Calculated properties

* ordered SnS0.75SeTe0.25 (#6), neutral antisite Sn on the S sublattice (site 3 of 3), supercell size: 24 atoms: r2SCAN+D3(BJ) average nearest-neighbor outward relaxation at the defect site 0.066 Å, maximum host-atom displacement 0.584 Å
* TiNi2Te3 (#11), neutral antisite Ti on the Te sublattice (next to 2 Ni and 2 Ti), supercell size: 24 atoms: r2SCAN+rVV10 average nearest-neighbor outward relaxation at the defect site -0.051 Å, maximum host-atom displacement 0.534 Å
* Sc4CoZnGa2 (R-3m), neutral Co-on-Zn antisite, 32-atom cell: r2SCAN meta-GGA average nearest-neighbor outward relaxation at the defect site -0.029 Å, maximum host-atom displacement 0.056 Å
* Dion–Jacobson layered perovskite CsSr2Nb3O10, neutral vacant O site (5-fold site), supercell size: 32 atoms: r2SCAN meta-GGA average nearest-neighbor outward relaxation at the defect site 0.457 Å, maximum host-atom displacement 0.457 Å
* Zr2NbAu (P4/mmm), neutral Au-on-Nb antisite, 32-atom cell: r2SCAN meta-GGA average nearest-neighbor outward relaxation at the defect site 0.011 Å, maximum host-atom displacement 0.060 Å
* Sc3GaO (#194), neutral vacant Sc site, supercell size: 30 atoms: r2SCAN meta-GGA average nearest-neighbor outward relaxation at the defect site 0.098 Å, maximum host-atom displacement 0.150 Å
* W2N (#194), neutral vacant W site, supercell size: 24 atoms: r2SCAN meta-GGA average nearest-neighbor outward relaxation at the defect site 0.064 Å, maximum host-atom displacement 0.149 Å
* Cd4Al6O12Te (I-43m), neutral Al-on-Cd antisite, 46-atom cell: r2SCAN meta-GGA average nearest-neighbor outward relaxation at the defect site -0.258 Å, maximum host-atom displacement 0.373 Å
* ZrCuAl (#157), neutral antisite Cu on the Al sublattice, supercell size: 27 atoms: r2SCAN meta-GGA average nearest-neighbor outward relaxation at the defect site -0.021 Å, maximum host-atom displacement 0.081 Å
* TaW7 (#115), neutral vacant W site (site 1 of 3), supercell size: 32 atoms: r2SCAN meta-GGA average nearest-neighbor outward relaxation at the defect site -0.022 Å, maximum host-atom displacement 0.120 Å
* La3Pd (#63), neutral vacant Pd site, supercell size: 24 atoms: r2SCAN meta-GGA average nearest-neighbor outward relaxation at the defect site -0.022 Å, maximum host-atom displacement 0.110 Å
* ordered MoS0.5Se0.5Te (#6), neutral vacant Te site (site 1 of 2), supercell size: 36 atoms: r2SCAN+rVV10 average nearest-neighbor outward relaxation at the defect site -0.048 Å, maximum host-atom displacement 0.157 Å